PSYZn (space group R-3m, No. 166), 2D slab, number of layers: 2; DFT (LDA); conduction band minimum below the vacuum level: 5.4 eV